Q: What does rev-vdW-DF2 give for the transition state for diffusion of O into the W(110) surface (the most weakly bound atom of an adsorbed layer of 10.5 O atoms/nm² (6 per cell), with the others left on the surface, between its most stable site on the surface and that up to 2.15 Å deep) (remark: the saddle leads to a state with another adatom moved)?
A: The height of O above the clean surface's top atoms is -0.26 Å, the distance from O to the nearest W is 1.97 Å, the distance from O to the nearest O is 2.38 Å, the distance from O to the nearest other O of the layer is 2.38 Å and the Bader charge of O is -1.20 e.

Task: estimate the rev-vdW-DF2 result for subsurface interstitial O under the Ru/Si-terminated CsCl-type RuSi(110) surface (the most weakly bound atom of an adsorbed layer of 9.6 O atoms/nm² (7 per cell), with the others left on the surface, most stable site 2.15 to 4.3 Å deep) (remark: the layer reconstructs the surface, and other reconstructions may be lower; a whole plane shifted sideways, so it may depend on the slab's size).
Answer: height of O above the clean surface's top atoms -2.97 Å, distance from O to the nearest Si 1.77 Å, distance from O to the nearest Ru 2.07 Å, distance from O to the nearest other O of the layer 4.57 Å and Bader charge of O -1.50 e

Q: What does rev-vdW-DF2 give for the transition-state structure for O diffusing into PtSi(011) (Si termination) (axes b < a < c, 1.3 O atoms/nm², between its most stable site on the surface and that up to 2.37 Å deep) (remark: the saddle leads to a state with a displaced host atom)?
A: The height of O above the clean surface's top atoms is -2.04 Å, the distance from O to the nearest Si is 1.68 Å and the Bader charge of O is -1.55 e.

Task: estimate the rev-vdW-DF2 result for an interstitial O atom beneath the ScSi(010) surface with Sc termination (axes c < a < b, the most weakly bound atom of an adsorbed layer of 10.3 O atoms/nm² (6 per cell), with the others left on the surface, most stable site up to 2.15 Å deep) (remark: a whole plane shifted sideways, so it may depend on the slab's size; metastable, as a structure with another adatom moved lies lower).
Answer: height of O above the clean surface's top atoms -0.64 Å, distance from O to the nearest Si 1.75 Å, distance from O to the nearest Sc 2.06 Å, distance from O to the nearest other O of the layer 2.46 Å and Bader charge of O -1.47 e